compound, symmetry, case, functional, remark, isotropic ¹⁷⁷Hf hyperfine coupling a [MHz], axial ¹⁷⁷Hf hyperfine coupling b (A∥ = a + 2b) [MHz]
HfO2, Pca21, "Ta on Hf's site, charge -1, spin 1, about C1 symmetry, nucleus: Hf with 7 O at 2.05 to 2.23 Å, 3.42 Å from the atom with the most spin, mean of 2 alike", PBEsol on HSE06 geometries, hardly checked against measurements for such a metal; the electron may be partly the host's own; the isotropic part lacks core polarization, 9.39, -0.34
HfZrO4, Pc, "La on Hf's site next to Y on Hf's site, polar orthorhombic phase, Hf and Zr in alternate (001) planes, charge -1, spin 1/2, about C1 symmetry, nucleus: Hf with 7 O at 2.05 to 2.19 Å, 3.12 Å from the atom with the most spin", r2SCAN on HSE06 geometries, this charge is never the stable one; the isotropic part lacks core polarization, -8.28, -0.28